RPBE on rescaled r²SCAN geometries run on Ni-Al compound NiAl [Pm-3m], manganese–carbon pair, where manganese replaces aluminum and carbon is displaced from the center of a vacant nickel site,, CsCl-type, supercell with 108 lattice sites (remark: not checked against measurements; the lone C has another site of nearly the same energy; may include binding to the vacancy beside C; only an order of magnitude, with no vibrational entropy) finished: log₁₀ K_pair at 100 °C (dilute-limit equilibrium ratio of pair concentration to the product of isolated-solute concentrations, all per host atom) = 10.1, log₁₀ K_pair at 400 °C (dilute-limit equilibrium ratio of pair concentration to the product of isolated-solute concentrations, all per host atom) = 6.0
r2SCAN meta-GGA run on Cu [Fm-3m], Ag-S pair (Ag on Cu's site and S on Cu's site), 108-site supercell (remark: not checked against measurements; only an order of magnitude, with no vibrational entropy) finished: log₁₀ K_pair at 100 °C (dilute-limit equilibrium ratio of pair concentration to the product of isolated-solute concentrations, all per host atom) = 1.9, log₁₀ K_pair at 400 °C (dilute-limit equilibrium ratio of pair concentration to the product of isolated-solute concentrations, all per host atom) = 1.8